Computed values

[r2SCAN on r2SCAN+rVV10 geometries] slab model of the monoclinic ZrO₂ (111) surface (P21/c, free-standing, 6 cation layers), bare, doped with 1 Si for Zr per 49 Å² cell, dopants in the outermost cation layer (remark: the same calculation in r2SCAN+rVV10 missed its lab check): segregation energy from the film's middle (negative if favorable) = -1.597 eV per Si